{"formula": "tetragonal barium squarate", "sg": "I4/mcm", "case": "(112) surface plane, O termination above CO2, from the bulk band edges", "xc": "HSE06 hybrid DFT", "ionization energy [eV]": 6.5}
{"formula": "triclinic magnesium pyroborate", "case": "C(O) defect, 2i site at (0.06, 0.86, 0.3)", "xc": "HSE06 hybrid DFT", "remark": "further charges may be stable", "transition level above valence band (0/-1) [eV]": 3.12, "transition level below conduction band (0/-1) [eV]": 4.05, "transition level above valence band (-1/-2) [eV]": 5.40, "transition level below conduction band (-1/-2) [eV]": 1.77}
{"formula": "tetragonal barium indium fluoride Ba3In2F12", "sg": "P4/mbm", "xc": "r2SCAN meta-GGA", "calculated band gap [eV]": 5.7}
{"formula": "Sr3Si0.375Ge0.625O", "sg": "Pnma", "case": "random alloy", "xc": "HSE06 hybrid DFT", "calculated band gap [eV]": 0.7}
{"formula": "orthorhombic barium niobium tungsten nitride Ba2NbWN5", "sg": "Cmc2_1", "case": "(100) surface plane, Ba2NbWN5 termination above Ba2NbWN5", "xc": "r2SCAN meta-GGA", "filled surface states above valence top [eV]": 0.17, "empty surface states below conduction bottom [eV]": 0.20, "tensile surface stress averaged over directions [N/m]": -0.1}
{"formula": "monoclinic intermetallic MnAl4", "sg": "Cm", "case": "(001) surface plane, Mn termination above 2 Al and, on the other side, 2 Al termination above Al, 2 Al and 2 Mn", "xc": "r2SCAN meta-GGA", "mean surface energy [J/m²]": 1.30, "mean tensile surface stress averaged over directions [N/m]": 1.1}
{"formula": "rhombohedral perovskite LAO", "case": "V(O)-V(La) associate", "xc": "r2SCAN meta-GGA", "transition level above valence band (+2/+1) [eV]": -0.15, "transition level above valence band (+1/0) [eV]": -0.04, "transition level above valence band (0/-1) [eV]": 0.09, "transition level above valence band (-1/-2) [eV]": 3.38, "transition level above valence band (-2/-3) [eV]": 3.78}
{"formula": "alpha-magnesium nitride", "case": "(111) surface plane, 3 Mg termination above 3 Mg and 6 Mg, from the bulk band edges", "xc": "r2SCAN meta-GGA", "electron affinity [eV]": 1.5}
{"formula": "monoclinic lead titanium oxide PbTi3O7", "sg": "P2_1/m", "case": "Ti(i) defect", "xc": "HSE06 hybrid DFT", "transition level above valence band (+4/+3) [eV]": 2.74, "transition level below conduction band (+4/+3) [eV]": 0.57, "transition level above valence band (+3/+2) [eV]": 3.17, "transition level below conduction band (+3/+2) [eV]": 0.14}
{"formula": "monoclinic GeO5ScY", "sg": "C2/c", "case": "(100) surface plane, O termination above O and YScGeO, from the bulk band edges", "xc": "HSE06 hybrid DFT", "electron affinity [eV]": 2.4}
{"formula": "rhombohedral thallium lutetium telluride TlLuTe2", "sg": "R-3m", "case": "Lu(i) defect", "xc": "r2SCAN+rVV10 with HSE06 band edges", "remark": "further charges may be stable", "unpaired electrons (charge +2)": 1, "unpaired electrons (charge +1)": 0.00}
{"formula": "tetragonal C2Si2U3", "sg": "I4/mmm", "case": "(001) surface plane, Si termination above U and C", "xc": "r2SCAN meta-GGA", "work function [eV]": 5.0}
{"formula": "monoclinic hafnium niobium cobalt silicide HfNbCoSi2", "sg": "C2/m", "case": "(001) surface plane, Hf termination above Co", "xc": "r2SCAN meta-GGA", "work function [eV]": 3.5}
{"formula": "full-Heusler CrGeRu2", "case": "(111) surface plane, Ge termination above Ru and, on the other side, Ru termination above Cr", "xc": "r2SCAN meta-GGA", "mean surface energy [J/m²]": 2.93, "mean tensile surface stress averaged over directions [N/m]": 1.8}
{"formula": "hexagonal intermetallic HfMn6Sn6", "sg": "P6/mmm", "case": "(10-11) surface plane, 2 Sn termination above 3 Mn", "xc": "r2SCAN meta-GGA", "tensile surface stress averaged over directions [N/m]": 1.2}
{"formula": "rhombohedral hafnium zirconium nitride Hf2ZrN2", "sg": "R-3m", "xc": "r2SCAN meta-GGA", "nearest neighbours (Hf–N) [Å]": 2.27, "nearest neighbours (Zr–N) [Å]": 2.29}
{"formula": "GeTe", "sg": "P3m1", "xc": "HSE06 hybrid DFT", "calculated layer band gap [eV]": 2.35}
{"formula": "monoclinic CClLaN2", "sg": "P2_1/m", "case": "V(Cl) defect", "xc": "r2SCAN with HSE06 band edges", "unpaired electrons (charge +1)": 0.00, "unpaired electrons (charge 0)": 1, "unpaired electrons (charge -1)": 0.00}
{"formula": "monoclinic CdCu2GeS2Se2", "sg": "C2", "case": "Al(Ge) defect, at the chemical potential limit most favorable to the defect", "xc": "r2SCAN with HSE06 band edges", "formation energy with Fermi level at valence band top (charge 0) [eV]": 1.14, "formation energy with Fermi level at valence band top (charge -1) [eV]": 1.19}
{"formula": "stannite CdCu2SiTe4", "sg": "I-42m", "case": "Cu(Cd) defect, at the chemical potential limit most favorable to the defect", "xc": "r2SCAN+rVV10 with HSE06 band edges", "formation energy with Fermi level at valence band top (charge 0) [eV]": 0.55, "formation energy with Fermi level at valence band top (charge -1) [eV]": 0.59}
{"formula": "tetragonal CNTa2", "sg": "P4/mmm", "case": "(001) surface plane, TaN termination above TaC and, on the other side, TaC termination above TaN", "xc": "r2SCAN meta-GGA", "mean surface energy [J/m²]": 1.48, "mean tensile surface stress averaged over directions [N/m]": 5.1}
{"formula": "tetragonal Ag2CdSe4Si", "sg": "I-42m", "case": "H(i) defect", "xc": "HSE06 hybrid DFT", "transition level above valence band (+1/-1) [eV]": 1.14, "transition level below conduction band (+1/-1) [eV]": 0.26}
{"formula": "monoclinic silver plumbite", "sg": "C2/c", "case": "(20-1) surface plane, a half-occupied layer of PbO2 termination above 2 Ag", "xc": "r2SCAN meta-GGA", "calculated gap at face [eV]": 1.02}
{"formula": "CrPSe3S", "sg": "C2/m", "xc": "r2SCAN+rVV10", "layer net moment [μB per formula unit]": 3, "layer thickness between outermost nuclei [Å]": 3.93, "layer spacing in the crystal [Å]": 6.40, "shortest contact between layers [Å]": 3.70}